According to ωB97M-V//ωB97X-D3(BJ), F⁻ production by DEA to gas-phase WF5(NCO) with WF4(NCO) as the neutral fragment (remark: not checked against measurements) has a thermochemical reaction threshold ΔE(0 K) of 1.35 eV. According to PBE0-D3(BJ)//ωB97X-D3(BJ), the gas-phase dissociative ionization e⁻ + Ir(acac)(CO) → Ir(CO) + acac⁺ (rearranged) + 2 e⁻ (acac: acetylacetonato) (remark: not checked against measurements) has a thermochemical reaction threshold ΔE(0 K) of 11.95 eV. At the CCSD(T)//ωB97X-D3(BJ) level, the gas-phase dissociative electron attachment e⁻ + Ru(OH) → Ru⁻ + OH (remark: not checked against measurements; an atom's spin-orbit lowering may be too small) shows a thermochemical reaction threshold ΔE(0 K) of 2.23 eV. At the ωB97M-V//ωB97X-D3(BJ) level, the ion-pair dissociation channel e⁻ + In(O)H → InO⁺ + H⁻ + e⁻ (gas phase, cation as loosely bound fragments) (remark: not checked against measurements) shows a thermochemical reaction threshold ΔE(0 K) of 10.52 eV. At the B2GP-PLYP-D3(BJ)//ωB97X-D3(BJ) level, the polar dissociation of an isolated TiCl(NH2)3 molecule to Ti(NH2)3⁺ and Cl⁻ by electron impact (remark: not checked against measurements) shows a thermochemical reaction threshold ΔE(0 K) of 7.38 eV. According to B2GP-PLYP-D3(BJ)//ωB97X-D3(BJ), the polar dissociation of an isolated InFI molecule to InF⁺ and I⁻ by electron impact (remark: not checked against measurements) has a thermochemical reaction threshold ΔE(0 K) of 7.88 eV. According to r2SCAN-D4//ωB97X-D3(BJ), the gas-phase ion-pair formation e⁻ + BMe2F → BMe2⁺ + F⁻ + e⁻ (remark: not checked against measurements) has a thermochemical reaction threshold ΔE(0 K) of 9.95 eV. According to B2GP-PLYP-D3(BJ)//ωB97X-D3(BJ), the gas-phase ion-pair formation e⁻ + SbH2(tBu) → SbH(tBu)⁺ (rearranged) + H⁻ + e⁻ (remark: not checked against measurements) has a thermochemical reaction threshold ΔE(0 K) of 9.75 eV.